Q: What does WC give for Ca2CuO2Br (R-3m)?
A: The calculated band gap is 2.69 eV.